Calculated properties

crystal & symmetry & case & functional & result \\
\hline
Ni$_{2}$WO$_{6}$ & P312 & - & r²SCAN+U & calculated least direct gap 1.30 eV \\
ScCo$_{6}$Ga$_{6}$ & Immm & double counting: fixed, bands: r2scan, kelvin: 600 & r²SCAN+DMFT at 600 K with a fixed double counting & magnetic ions' share of the states at the poorer edge of the gap by DMFT, taken as 0 if there is no gap or a wide band sets it 0.00 % \\
Y$_{2}$Zn$_{2}$Se$_{5}$ & P-4m2 & - & r²SCAN+rVV10 & formation energy -1.57 eV per atom \\
HfBeB2 & Pnma & - & r2SCAN & bulk modulus 192 GPa \\
Al$_{4}$TiO$_{8}$ & R-3m & - & HSE06 & formation energy -2.90 eV per atom \\
Cu5SeS4 & P-3m1 & - & r²SCAN+rVV10 & formation energy -0.26 eV per atom \\
Mn$_{2}$NbSn & Fm-3m & - & r2SCAN & net magnetic moment 1.37 μB per atom \\
ReMnGe$_{2}$ & R3 & - & r2SCAN & formation energy -0.02 eV per atom \\
Ca3Co2O5 & P-3m1 & - & r²SCAN+U & calculated band gap 3.14 eV \\
HfV$_{2}$Co & Pmma & - & r2SCAN & volume 14.6 Å³ per atom \\
Ta$_{2}$NiH$_{3}$ & Cc & - & r2SCAN & volume 8.8 Å³ per atom \\
Sc$_{2}$Mn$_{3}$Ni & R-3m & (0001) slab & r2SCAN & surface energy 1.87 J/m² \\